Crystal & Space group & Case & Method & Remark & Result \\
\hline
tetragonal La9ScSn2 intermetallic & P4/mmm & neutral lanthanum-site vacancy (site 4 of 4), 24-atom supercell & r2SCAN & - & mean outward shift of the defect site's first shell of neighbours -0.034 Å; largest shift of a host atom 0.872 Å \\
rhombohedral Ba2NiCu intermetallic & R3m & neutral barium-site vacancy (site 2 of 2), 28-atom supercell & r2SCAN & - & mean outward shift of the defect site's first shell of neighbours 0.035 Å; largest shift of a host atom 0.130 Å \\
monoclinic scandium hafnium cobalt silicide ScHf2Co4Si4 & C2/m & neutral hafnium antisite on the cobalt site, 33-atom supercell & r2SCAN & - & mean outward shift of the defect site's first shell of neighbours 0.109 Å; largest shift of a host atom 0.307 Å \\
trigonal Al2C3N3Zr8 & P-3m1 & neutral aluminum-site vacancy, 48-atom supercell & r2SCAN & - & mean outward shift of the defect site's first shell of neighbours -0.012 Å; largest shift of a host atom 0.076 Å \\
orthorhombic Pb6S5Se & Pmmm & neutral selenium antisite on the sulfur site (site 1 of 3), 24-atom supercell & r2SCAN & - & mean outward shift of the defect site's first shell of neighbours 0.050 Å; largest shift of a host atom 0.051 Å \\
monoclinic Cd3Se5TeZn3 & Cm & neutral cadmium-site vacancy (site 2 of 3), 36-atom supercell & r2SCAN & - & mean outward shift of the defect site's first shell of neighbours -0.266 Å; largest shift of a host atom 0.290 Å \\
orthorhombic Y3Co3In intermetallic & Cmcm & neutral yttrium antisite on the cobalt site (next to 1 Co), 42-atom supercell & r2SCAN & - & mean outward shift of the defect site's first shell of neighbours 0.328 Å; largest shift of a host atom 0.431 Å \\
cubic rubidium platinum hydride Rb2PtH6 & Fm-3m & neutral rubidium-site vacancy, 36-atom supercell & PBEsol & - & mean outward shift of the defect site's first shell of neighbours 0.101 Å; largest shift of a host atom 0.132 Å \\
monoclinic lead cadmium sulfide PbCd3S4 & Pm & neutral cadmium antisite on the lead site, 32-atom supercell & r2SCAN & - & mean outward shift of the defect site's first shell of neighbours -0.235 Å; largest shift of a host atom 0.442 Å \\
Pt2Pd & I4/mmm & neutral Pd vacancy, 27-atom cell & r2SCAN & - & mean outward shift of the defect site's first shell of neighbours -0.054 Å; largest shift of a host atom 0.066 Å \\
monoclinic potassium lead hafnium selenide K2PbHfSe4 & P2/m & neutral potassium-site vacancy (site 1 of 2), 32-atom supercell & r2SCAN & - & mean outward shift of the defect site's first shell of neighbours 0.028 Å; largest shift of a host atom 0.164 Å \\
Ti3PtC2 & P63/mmc & neutral Ti vacancy (3-fold site), 48-atom cell & r2SCAN & - & mean outward shift of the defect site's first shell of neighbours 0.036 Å; largest shift of a host atom 0.059 Å \\
Mg2CdZn2Se5 & I-4m2 & neutral Se vacancy (next to 2 Cd and 2 Zn), 30-atom cell & r2SCAN & - & mean outward shift of the defect site's first shell of neighbours -0.284 Å; largest shift of a host atom 0.763 Å \\
tetragonal platinum palladium silicide PtPdSi & P4/nmm & neutral platinum antisite on the palladium site, 24-atom supercell & r2SCAN & doubtful: the result may have an error that comes from the set-up or the analysis & mean outward shift of the defect site's first shell of neighbours 0.023 Å \\
orthorhombic magnesium sulfate & Pmn2_1 & neutral oxygen-site vacancy (site 3 of 3), 24-atom supercell & HSE06 & - & mean outward shift of the defect site's first shell of neighbours -0.180 Å; largest shift of a host atom 0.195 Å \\
rhombohedral Ba2IP & R-3m & neutral phosphorus-site vacancy, 28-atom supercell & r2SCAN & - & mean outward shift of the defect site's first shell of neighbours 0.099 Å; largest shift of a host atom 0.102 Å \\
MnBi2GeS6 & R3 & neutral Bi vacancy (site 1 of 2), 30-atom cell & r2SCAN & not the ground state; doubtful: the cells may differ in a second way, such as a distortion that only some of them made, so their differences needn't come from the stated change & mean outward shift of the defect site's first shell of neighbours -0.127 Å; largest shift of a host atom 2.881 Å \\
monoclinic C5Hf6N2Ti & Cm & neutral carbon-site vacancy (site 1 of 5), 42-atom supercell & r2SCAN & - & mean outward shift of the defect site's first shell of neighbours 0.152 Å; largest shift of a host atom 0.220 Å \\
tetragonal Sc5Ni2Bi intermetallic & I4/mcm & neutral nickel-site vacancy, 32-atom supercell & r2SCAN & - & mean outward shift of the defect site's first shell of neighbours 0.053 Å; largest shift of a host atom 0.176 Å \\
PdCu & R-3m & neutral Cu vacancy, 32-atom cell & r2SCAN & - & mean outward shift of the defect site's first shell of neighbours -0.006 Å; largest shift of a host atom 0.036 Å \\
trigonal ordered Mg0.5Hg0.25Zn0.25Te & P3m1 & neutral zinc-site vacancy, 32-atom supercell & r2SCAN & - & mean outward shift of the defect site's first shell of neighbours 0.078 Å; largest shift of a host atom 0.305 Å \\
YNb3Fe8 & P3m1 & neutral Nb vacancy (next to 12 Fe, 1 Nb and 3 Y), 36-atom cell & r2SCAN & - & mean outward shift of the defect site's first shell of neighbours 0.006 Å; largest shift of a host atom 0.462 Å \\
monoclinic H3ILiN & P2_1 & neutral hydrogen-site vacancy (site 3 of 3), 24-atom supercell & r2SCAN+D3(BJ) & - & mean outward shift of the defect site's first shell of neighbours 0.050 Å; largest shift of a host atom 0.746 Å \\
CrMnNi6 & P4/mmm & neutral Ni vacancy (next to 4 Cr and 8 Ni), 32-atom cell & r2SCAN & - & mean outward shift of the defect site's first shell of neighbours -0.026 Å; largest shift of a host atom 0.054 Å \\
tetragonal AsCuIn2Te2 & I-4m2 & neutral tellurium antisite on the arsenic site, 30-atom supercell & r2SCAN & - & mean outward shift of the defect site's first shell of neighbours 0.242 Å; largest shift of a host atom 0.242 Å \\
Ca3Cu2Mn2As4 & P-3m1 & neutral Cu vacancy, 33-atom cell & r2SCAN & - & mean outward shift of the defect site's first shell of neighbours 0.043 Å; largest shift of a host atom 0.104 Å \\
tetragonal magnesium vanadium rhodium boride Mg2VRh5B2 & P4/mbm & neutral rhodium antisite on the vanadium site, 40-atom supercell & r2SCAN & - & mean outward shift of the defect site's first shell of neighbours 0.028 Å; largest shift of a host atom 0.050 Å \\
rhombohedral C2CuNZr4 & R-3m & neutral carbon-site vacancy, 32-atom supercell & r2SCAN & - & mean outward shift of the defect site's first shell of neighbours 0.066 Å \\
hexagonal calcium copper antimonide CaCuSb & P6_3/mmc & neutral copper-site vacancy, 24-atom supercell & r2SCAN & - & mean outward shift of the defect site's first shell of neighbours -0.047 Å; largest shift of a host atom 0.055 Å \\
cubic Sr4Zn intermetallic & Pm-3m & neutral strontium-site vacancy (12-fold site), 35-atom supercell & r2SCAN & - & mean outward shift of the defect site's first shell of neighbours 0.017 Å; largest shift of a host atom 0.068 Å \\
orthorhombic CoAl3 intermetallic & Cmcm & neutral cobalt-site vacancy, 24-atom supercell & r2SCAN & - & mean outward shift of the defect site's first shell of neighbours -0.019 Å; largest shift of a host atom 0.113 Å \\
rhombohedral chromium ruthenium iron germanide CrRuFeGe & R3m & neutral ruthenium-site vacancy, 32-atom supercell & PBEsol & - & mean outward shift of the defect site's first shell of neighbours -0.166 Å; largest shift of a host atom 0.226 Å \\